{"compound": "Sc3Rh2Ag", "space_group": "P4/mmm", "method": "r²SCAN", "permittivity at 633 nm (ε1)": -4.9, "permittivity at 633 nm (ε2)": 8.8}
{"compound": "C3 Ga3 Hf2 Ta4", "space_group": "C2/c", "method": "r²SCAN", "electrons per atom (filled shells, Ga 4p)": 2.2, "band centre from the Fermi level (filled shells, Ga 4p) [eV]": -3.28, "electrons per atom (filled shells, C 2p)": 3.3, "band centre from the Fermi level (filled shells, C 2p) [eV]": -4.86}
{"compound": "Cu1 Ga1 La1 Zn2", "space_group": "Imm2", "method": "r²SCAN", "plasma frequency [eV]": 4.85, "rms Fermi velocity [×10⁵ m/s]": 5.29, "resistivity times mean free path [×10⁻¹⁶ Ω m²]": 12.0, "lowest plasma frequency [eV]": 3.92, "highest plasma frequency [eV]": 5.28, "resistivity times mean free path along best axis [×10⁻¹⁶ Ω m²]": 10.1}
{"compound": "Cr1 Mn1 O8 P2", "space_group": "P1", "method": "r2SCAN+U", "energy of formation [eV/atom]": -2.3}
{"compound": "Br6 Pb4 Se1", "space_group": "Imm2", "method": "r2SCAN shifted to the HSE06 gap + spin-orbit coupling", "calculated onset above band gap [eV]": 0.09, "onset of direct absorption at 10 per μm [eV]": 2.87, "direct absorption at 589 nm [per μm]": 0.00, "efficiency of an ideal solar cell 0.5 μm thick by direct absorption [%]": 15.1}
{"compound": "Ag1 La4 Pt3", "space_group": "Pmm2", "method": "r²SCAN", "interband ε2 (3 eV)": 12, "interband ε2 (5 eV)": 7.6}
{"compound": "Hf2 N1 Ti1 Zr1", "space_group": "P4/mmm", "method": "r²SCAN", "field gradient Vzz (Hf) [×10²¹ V/m²]": -28.4, "field gradient's asymmetry (Hf)": 0.09, "quadrupole coupling size (Hf) [MHz]": 2318, "highest NQR line (Hf) [MHz]": 496, "field gradient Vzz (Zr) [×10²¹ V/m²]": 3.12, "field gradient's asymmetry (Zr)": 0.00}
{"compound": "F1 Ge4 Na5 O16 Pr4", "space_group": "I-4", "method": "r²SCAN", "mean electron mass [m_e]": 0.48}
{"compound": "In2 Sc1", "space_group": "Pnma", "method": "r²SCAN", "interband ε2 (3 eV)": 15, "interband ε2 (5 eV)": 7.8}
{"compound": "In1 Nb3 Sn1", "space_group": "P21/m", "method": "r²SCAN", "interband ε2 (3 eV)": 20, "interband ε2 (5 eV)": 12}
{"compound": "Ba1 O12 Sn4 Sr3", "space_group": "Pm", "method": "r²SCAN", "mean Bader charge (Ba) [e]": 1.57, "mean Bader charge (Sr) [e]": 1.63, "mean Bader charge (Sn) [e]": 2.59, "mean Bader charge (O) [e]": -1.40}
{"compound": "AuZnSn2", "space_group": "R3m", "method": "r²SCAN", "nearest neighbours (Au–Zn) [Å]": 2.59, "nearest neighbours (Zn–Sn) [Å]": 2.80, "nearest neighbours (Au–Sn) [Å]": 2.83}
{"compound": "As1 S1 Sc3", "space_group": "Pnma", "method": "r²SCAN", "electrons per atom (filled shells, Sc 3d)": 2.0, "band centre from the Fermi level (filled shells, Sc 3d) [eV]": -2.15, "electrons per atom (filled shells, As 4s)": 1.5, "band centre from the Fermi level (filled shells, As 4s) [eV]": -11.69, "electrons per atom (filled shells, As 4p)": 4.1, "band centre from the Fermi level (filled shells, As 4p) [eV]": -3.61}
{"compound": "Mn1 Pt5", "space_group": "P-62m", "method": "r²SCAN", "plasma frequency [eV]": 3.89, "rms Fermi velocity [×10⁵ m/s]": 2.51, "resistivity times mean free path [×10⁻¹⁶ Ω m²]": 10.2, "lowest plasma frequency [eV]": 3.35, "highest plasma frequency [eV]": 4.13, "resistivity times mean free path along best axis [×10⁻¹⁶ Ω m²]": 10.0}
{"compound": "I6 Mn1 Th1", "space_group": "P-31m", "method": "r2SCAN+U+rVV10", "largest spin moment within a sphere [μB]": 4.62}
{"compound": "AgSe", "space_group": "Cmcm", "method": "r2SCAN+rVV10", "colour CIELAB (L*)": 54, "colour CIELAB (a*)": -3, "colour CIELAB (b*)": -5, "colour CIELAB (C*)": 6}